Calculated properties

DFT-r2SCAN gives BaEu4Y [P4/mmm] (on the lattice of BaEu4Ca) a spin polarisation near the Fermi level of 39.83 % and a largest spin moment on one atom of 7.494 μB. SCAN+rVV10 predicts that tetragonal CoCu2NPd [P4/mmm] (-4.5% biaxial strain in the (001) plane, other dimensions held) has a spin polarisation near the Fermi level of -75.81 %, a largest spin moment on one atom of 1.536 μB and a mean in-plane stress, positive in tension of -27.59 GPa. DFT (LDA) gives rhombohedral CaCuF6 [R-3] (+1.6% biaxial strain in the (0001) plane) a spin polarisation near the Fermi level of 99.15 % and a largest spin moment on one atom of 0.465 μB. DFT-PBEsol gives orthorhombic AlFeZn [Fmm2] a spin polarisation near the Fermi level of -43.76 % and a largest spin moment on one atom of 0.525 μB. DFT-PBEsol predicts that Ti2Cu3Ga [P4/mmm] has a spin polarisation near the Fermi level of -6.73 %, a shear modulus (Hill average) of 27.55 GPa, a Young's modulus (Hill average) of 77.30 GPa, an elastic constant C11 of 136.8 GPa, an elastic constant C12 of 123.1 GPa and an elastic constant C13 of 134.5 GPa. DFT-PBEsol predicts that cubic Ba2IrO6Zn [Fm-3m] (at 3 GPa) (remark: not the ground state) has a spin polarisation near the Fermi level of 33.40 %. DFT-PBEsol predicts that ErFe2Si2 [I4/mmm] (+1% biaxial strain in the (001) plane) has a spin polarisation near the Fermi level of -73.20 %, a largest spin moment on one atom of 2.636 μB and a mean in-plane stress, positive in tension of 2.056 GPa. DFT-PBEsol predicts that hexagonal C5TiW4 [P-6m2] has a spin polarisation near the Fermi level of 16.81 %, a shear modulus (Hill average) of 215.3 GPa, a Young's modulus (Hill average) of 539.2 GPa, an elastic constant C11 of 644.0 GPa, an elastic constant C12 of 228.0 GPa and an elastic constant C13 of 165.0 GPa. AM05 gives Mn4Pd4BiSb3 [P-43m] a spin polarisation near the Fermi level of 49.34 % and a largest spin moment on one atom of 3.876 μB. DFT-HSE06 gives trigonal Ni2Pt7 [P-31m] (at 5 GPa) (remark: doubtful) a spin polarisation near the Fermi level of -5.11 %. DFT-r2SCAN predicts that tetragonal Cr5FeIr2N2 [I4/mmm] (remark: doubtful) has a spin polarisation near the Fermi level of 11.93 %. r2SCAN+rVV10 gives trigonal MoNbSeTe3 [P3m1] (+1.5% biaxial strain in the (0001) plane) a spin polarisation near the Fermi level of -55.78 %, a largest spin moment on one atom of 0.598 μB, an energy relative to the unstrained cell of 5.428 meV/atom and a mean in-plane stress, positive in tension of 2.204 GPa.